r2SCAN+rVV10 run on RuCp2 adsorbed on Ge(100)-(2×1), with one Cl on each dimer atom, coverage 0.78 per nm², intact (remark: the gap nearly closes, so it's sensitive to the cell and method) finished: net Bader charge of the adsorbate = 0.09 e, vacuum-level change caused by the adsorbate = -0.41 eV
HSE06 at r2SCAN's lattice run on anatase (titanium dioxide), H–F complex (Hᵢ–F(O)), charge +2, C1 but nearly Cs symmetry (remark: the defect's name may not fit its relaxed structure) finished: H–O bond length at the defect = 0.973 Å, H...O separation between the hydrogen of the defect and the closest acceptor it points towards = 2.127 Å, ⟨d(F–Ti)⟩ over 2 Ti neighbors of the defect F = 2.079 Å
scalar-relativistic CCSD(T) run on single gas-phase pair of neutral Be and Hf atoms, lowest electronic state found, head-on collision, by centre-of-mass energy (remark: not checked against measurements; lacks spin-orbit coupling, which matters here) finished: r_min(E = 1 eV) = 1.939 Å, r_min(E = 3 eV) = 1.685 Å, r_min(E = 10 eV) = 1.311 Å, r_min(E = 30 eV) = 1.047 Å, r_min(E = 100 eV) = 0.792 Å
PBEsol ΔSCF on r2SCAN+rVV10 geometries run on bare Ru(0001) surface, C atom (bonded to 3 H and C) of intact adsorbed acetylacetone (enol), coverage 0.99 per nm² (remark: its lab check passed, but had no case like this) finished: C 1s binding energy (referenced to the Fermi level, calibrated to one measured line) = 284.73 eV
HSE06 ΔSCF on r2SCAN+rVV10 geometries run on bare amorphous InGaZnO₄ substrate, C atom (bonded to 3 H and N; one of 2 alike) of intact adsorbed HNMe2, coverage 0.86 per nm² (remark: not checked against measurements; one small patch, and a learned potential made the glass) finished: core-level C 1s binding-energy shift (relative to C bonded to 3 H and N in gaseous HNMe2) = 0.68 eV
DFT-LDA run on ZrO₂:Ca (Pca2₁, 3.12% cation-site substitution, 1.56% of O sites vacant for charge balance), (001) film at +2% biaxial strain, one quasi-random Zr31CaO63 cell (remark: not checked against measurements) finished: a-axis length = 5.318 Å, lattice constant b = 5.120 Å, unit-cell edge c = 4.983 Å
r2SCAN-D4//ωB97X-D3(BJ) run on the reactant complex of the gas-phase silylation CuCl + Si2Cl6 → Cu(SiCl3) + SiCl4, singlet (remark: not checked against measurements) finished: enthalpy relative to the separated reactants at 298 K = -102.8 kJ mol⁻¹
DFT (PBEsol) run on titanium [P6₃/mmc], Mg on Ti's site at the prismatic ⟨a⟩ edge dislocation, Burgers vector 1/3⟨11-20⟩, line along [0001], glide plane (1-100), one defect per 9.2 Å of line finished: nearest-neighbor distance of Mg at the dislocation core = 2.76 Å, net charge of Mg at the dislocation core from Löwdin population analysis = 1.02 e, separation between the most favourable binding site and the centre of the dislocation core = 5.2 Å, excess Voronoi volume of the lowest-energy site, evaluated in the undecorated dislocation core = 4.2 %
DFT (PBEsol) run on perovskite polymorph of BiScO₃, stress-free, space group R3c, pseudocubic axes a ≤ b ≤ c, single domain at 0 K and fixed strain (remark: not checked against measurements; the cell is polar, so this may be a frozen ferroelectric's response) finished: ΔD/(ε_0 ΔE) along c between E = ±1 MV/cm = 42.2, electric polarisation induced by a 1 MV/cm field in the less polarisable sense of the c axis = 3.36 μC/cm2, charged energy density at 1 MV/cm along c, in the less polarisable sense = 1.60 J/cm³, polarization change ΔP from 0 to 1 MV/cm along the softer of the ±c directions = 3.94 μC/cm2, energy stored per unit volume at 1 MV/cm with the field along c in the more easily polarised sense = 2.01 J/cm³
r2SCAN on r2SCAN+rVV10 geometries run on dried a-SiO₂ slab with a free OH coverage of 1.4 nm⁻² and strained Si exposed at the surface, O atom (bonded to C and Hf, and to Si of the surface) of intact adsorbed Hf(MeCp)2Me(OMe), coverage 0.69 per nm² (remark: one small patch, and a learned potential made the glass; the surface is metastable, as it has a lower form) finished: ground-state Bader charge of O = -1.36 e, O Bader charge (core-hole state, incl. hole charge) = -0.80 e, adsorbate's uptake of Bader electrons in response to core ionisation (overstates the charge transfer) = 0.15
HSE06 on r2SCAN geometries run on amorphous InGaO_x (In/Ga = 1/1), In atom (bonded to 5 O; to 6 O without the defect; 2.35 Å from the defect) at an O vacancy (charge +2; the missing O was bonded to 2 In and 1 Ga; nearest metals In at 2.1 Å, In at 2.4 Å, Ga at 2.6 Å, Ga at 3.6 Å and In at 3.7 Å) (remark: such values missed their lab check, which had only other elements; a learned potential made the glass; includes a lasting rearrangement of the glass) finished: ¹¹⁵In quadrupolar coupling constant C_Q = 224 MHz
r2SCAN molecular dynamics run on MoS₂ in the monolayer limit, one impact of a neutral 5 eV Cl atom, incident along the normal, on a line that passes 1.44 Å from S at the top and 1.89 Å from S at the top, slab at 0 K (remark: one trajectory, not a mean) finished: maximum Cl penetration depth (measured from the highest target atom, negative above it) = -1.01 Å, minimum over time of the distance from the projectile to the nearest Mo atom = 2.99 Å, minimum over time of the distance from the projectile to the nearest S atom = 1.79 Å, highest recoil energy among the slab's sulfur atoms = 0.87 eV, highest recoil energy among the slab's molybdenum atoms = 0.54 eV
optB86b-vdW run on parallel InSe homobilayer undergoing a sliding-induced stacking transition from AbbA BccB to AbbA CaaC, sites lettered from the bottom, anions in capitals (remark: not checked against measurements) finished: cell parameter a (kept at the isolated-layer value) = 4.022 Å, change in the vacuum-to-vacuum electric potential difference, top minus bottom = 19.5 mV, half the magnitude of the change in 2D out-of-plane polarization on switching = 0.086 pC/m, second-order 2D elastic constant C11 of a single sheet = 52.7 N/m, second-order 2D elastic constant C12 of a single sheet = 14.4 N/m
r2SCAN on r2SCAN+rVV10 geometries run on bare Pnma-NiSi(010) (shortest cell edge along b), O atom (bonded to 2 Si and Ni of the surface) of reacted O3 (split into O (on Si) and 2 × O (on Ni and Si)), coverage 0.89 per nm² (remark: the thin slab distorts; the surface is metastable, as it has a lower form; other products may be lower) finished: ground-state Bader charge of O = -1.57 e, O Bader charge (core-hole state, incl. hole charge) = -0.98 e, adsorbate's uptake of Bader electrons in response to core ionisation (overstates the charge transfer) = 0.45
HSE06 hybrid DFT run on monoclinic HfO2 [P21/c], Ta on Hf's site, net spin 0 μB at charge +1 and 1 μB at charge 0 (remark: from an extrapolated curve; such barriers missed their lab check, and real ones can be far lower) finished: electron capture barrier E_b (classical, CCD, initial charge state q = +1) = 0.03 eV
r2SCAN-D4//ωB97X-D3(BJ) run on the gas-phase dissociative electron attachment e⁻ + GeMeBr3 → GeBr3⁻ + CH3 (remark: not checked against measurements) finished: 0 K thermochemical threshold energy = -0.84 eV
r2SCAN+rVV10//rev-vdW-DF2 run on Ta(CH3)3Cl2 adsorbed on N-terminated ε-TaN(10-11) (remark: the same calculation in rev-vdW-DF2 missed its lab check on binding energies; some starts fell apart, so it may be short-lived) finished: Gibbs adsorption energy within the harmonic approximation at 200 °C and 10 Pa = -2.17 eV, Gibbs adsorption energy within the harmonic approximation at 300 °C and 10 Pa = -1.84 eV, Gibbs adsorption energy within the harmonic approximation at 400 °C and 10 Pa = -1.51 eV
DFT (PBEsol) run on ZrO₂ in the tetragonal P42/nmc phase with 9.38% cerium substitution on the cation sublattice, stress-free, one quasi-random Zr29Ce3O64 cell (remark: the same calculation in r2SCAN+rVV10 missed its lab check) finished: mean static dielectric constant at fixed strain = 46.9, smallest eigenvalue of the static ε_r tensor at zero strain change = 22.4, intermediate principal component of the static permittivity tensor (clamped) = 55.8, largest eigenvalue of the static dielectric tensor at fixed strain = 62.5
r2SCAN meta-GGA run on amorphous mixed oxide of indium, gallium and zinc in the atomic proportions 3:1:1, O atom (bonded to 3 In and 1 Zn; 3.32 Å from the defect) at an O vacancy holding one H (charge +1; as H on metal; the missing O was bonded to 2 In and 2 Zn; nearest metals Zn at 2.0 Å, In at 2.1 Å, In at 2.4 Å, Zn at 2.6 Å and Zn at 3.1 Å) (remark: not checked against measurements; a learned potential made the glass; without the cell's charged background, about 0.2 eV higher per unit of positive charge; with the core hole its sign may differ) finished: O 1s BE shift (initial state only) vs. mean O BE of the defect-free film = -0.14 eV, O 1s binding energy shift without final-state effects, relative to the same atom in the absence of the defect = 0.05 eV
r2SCAN meta-GGA run on chlorine substituting for oxygen in amorphous indium gallium zinc oxide (In:Ga:Zn = 1:1:4), at an O site originally bonded to Ga at 1.82 Å, Zn at 1.90 Å, Zn at 1.94 Å, Fermi level at the conduction band minimum, against ½Cl2 and ½O2 (remark: a learned potential made the glass; not checked against measurements; one site in one model) finished: E^f (q = +1) = 1.29 eV, E^f (q = -1) = 2.43 eV
HSE06 ΔSCF run on Hf₀.₅Zr₀.₅O₂ (orthorhombic, (100) orientation) on SiO₂ (amorphous), O atom (bonded to 2 Si at 1.60 to 1.61 Å with an angle of 131°; 4.4 Å from the defect's centre; 2.0 Å into the amorphous SiO2 from the interface) at an O vacancy (charge +2; 0.7 Å into the amorphous SiO2 from the interface) in a stack (remark: atoms' shifts narrowly missed their lab check; one small model of the interface; the alloy is an ordered stand-in; atoms move off their sites; not converged with the cell's size) finished: O 1s binding energy shift with respect to the same atom without the defect = 0.86 eV
r2SCAN meta-GGA run on amorphous In-Ga-Zn oxide (In:Ga:Zn = 5:1:6), In atom (bonded to 6 O; 3.92 Å from the defect) at an O vacancy (charge 0; the missing O was bonded to 1 In and 3 Zn; nearest metals In at 1.5 Å, Zn at 1.5 Å, Zn at 2.4 Å, Zn at 2.9 Å and In at 3.5 Å) (remark: not checked against measurements; a learned potential made the glass; it may ionize in a larger cell; with the core hole its sign may differ) finished: In 1s BE shift (initial state only) vs. mean In BE of the defect-free film = -0.51 eV, In 1s binding energy shift without final-state effects, relative to the same atom in the absence of the defect = -0.03 eV
PBEsol on HSE06 geometries run on disilicon dinitride oxide [Cmc2₁], N-on-O antisite (N(O)), charge 0, spin 1/2, about Cs symmetry, nucleus: Si with 4 N at 1.70 to 1.72 Å, 1.7 Å from the atom with the most spin, mean of 2 alike (remark: the isotropic part lacks core polarization) finished: isotropic HFCC of ²⁹Si = 25.9 MHz, ²⁹Si dipolar hyperfine coupling T (A∥ = a_iso + 2T) = -1.00 MHz
ωB97X-D3(BJ) run on gaseous MoCl5(OMe2), name: pentachloro(dimethyl ether)molybdenum finished: ZPE = 2.456 eV